DFT results

Task: estimate the HISS result for N on O's site with added H near the interface of amorphous Al2O3 on amorphous InGaZn4O7 (2.2 Å into the amorphous InGaZn4O7 from interface 1) (remark: one site in one model; the passivant doesn't stay bonded at the defect; includes a wider rearrangement of the stack; an unsure charge correction; its depth differs with its charge; the same calculation in HSE06 missed its lab check).
Answer: thermodynamic transition level ε(+6/+5) relative to the valence band maximum of amorphous InGaZn4O7 1.22 eV

Task: estimate the DFT-r2SCAN result for N on O's site with added H near the interface of amorphous HfO2 on amorphous InGaZn4O7 (0.5 Å into the amorphous InGaZn4O7 from interface 1) (remark: one site in one model; the glass itself may hold the carrier; the passivant doesn't stay bonded at the defect; a nearby site is lower; a lower state of another sort isn't counted; includes a wider rearrangement of the stack; its depth differs with its charge; the same calculation in HSE06 missed its lab check).
Answer: thermodynamic transition level ε(+6/+4) relative to the valence band maximum of amorphous InGaZn4O7 0.37 eV